formula, system, method, remark, core-level In 3d binding-energy shift (relative to its element's mean in the defect-free film) [eV]
"a-InGaZnO4 (low density, 5.24 g/cc)", "In atom (with a share of the trapped electrons; neighbours O at 2.04 and 2.19 Å; nearest metal In at 2.86 Å; 1.75 Å from the defect) at an O vacancy (charge 0; the missing O was bonded to 2 In and 2 Zn; nearest metals In at 1.8 Å, In at 2.2 Å, Zn at 2.5 Å and Zn at 2.6 Å)", LAK ΔSCF on r²SCAN geometries, not checked against measurements; a learned potential made the glass, 0.70